DFT results

orthorhombic CuK3O2F2 (space group Cmcm)
functional: r2SCAN+rVV10
magnetic moment: 0.00 μB/atom

hexagonal Mg2Pt3O8 (magnesium platinum oxide) (space group P63mc)
functional: DD-r2SCANH with spin-orbit coupling
Eg^dir − Eg (DD-r2SCANH): 0.02 eV

tetragonal Mg-Au-Al compound MgAuAl (space group P4/nmm), (1 1 0) face
functional: DFT-r2SCAN
surface energy γ: 0.87 J m⁻²

trigonal MoB2S4 (space group P-3m1), temperature: 300
functional: r2SCAN+rVV10
lattice contribution to the thermal conductivity at 300 K (directional average, single isotope per element, r2SCAN + BTE): 103.27 W m-1 K-1
τ_4ph⁻¹/τ_tot⁻¹ for heat-carrying modes (r2SCAN-BTE, T = 300 K): 2.0 %
phonon mean-free-path at a normalised accumulated thermal conductivity of 0.5 at 300 K (Peierls–Boltzmann equation, r²SCAN): 173.4 nm

tetragonal Li2CuH4 (lithium copper hydride) (space group I4/mmm)
functional: DFT-r2SCAN
ρ_calc: 2.40 g/cm3
crystal binding energy relative to isolated atoms: 2.49 eV per atom
total density of states (TDOS) at EF: 0.145 per eV per atom

orthorhombic CaCuO2 (calcium copper oxide) (space group Cmcm)
functional: DFT-HSE06
remark: without spin-orbit coupling
assured hole density-of-states effective mass (HSE06): 3.08 m0

rhombohedral Hf2B2C (space group R-3m)
functional: DFT-r2SCAN
r2SCAN resistivity of a square wire of width 8 nm at 300 K: 30.9 μΩ-cm

wurtzite ZnS
functional: r2SCAN+rVV10 with the gap of HSE06, with independent particles
max. principal optical refractive index extrapolated to zero photon energy: 2.30
oscillator energy in the single-oscillator model of refractive index dispersion: 7.3 eV

orthorhombic MgBe2S3 (magnesium beryllium sulfide) (space group Cmc21)
functional: HSEsol
E_f: -1.31 eV per atom

tetragonal TaV2O10P (space group P4/n)
functional: r2SCAN+U
ρ_calc: 4.65 g/cm3
energy relative to competing phases: 30 meV/atom

IrSn2 (space group Fm-3m)
functional: DFT-r2SCAN
rigidity modulus: 34 GPa
Young's modulus (Y): 95 GPa

tetragonal TiW2O (titanium tungsten oxide) (space group P4/nmm)
functional: r2SCAN+rVV10
ρ_calc: 13.94 g/cm3
crystal binding energy relative to isolated atoms: 7.42 eV per atom
total density of states (TDOS) at EF: 0.243 per eV per atom